NbS₂, 2D form by r2SCAN → workfunction 6.22 eV
MnP-type NiGe, (010) face, film thickness 8.7 Å by PBE → mean NN distance 2.338 Å, geometric slab thickness excluding atomic radii 6.939 Å, shortest interatomic contact 2.320 Å
Ti₇C₃N₄ [No. 160], sulfur on the nitrogen site (site 3 of 4), x_S = 25% by r2SCAN → average DOS within approximately ±0.4 eV of the Fermi level 0.358 states/eV per atom
Bi₃Sr₂Rb₅ [No. 139], (100) face, film thickness 11.7 Å by PBEsol → electron affinity 2.47 eV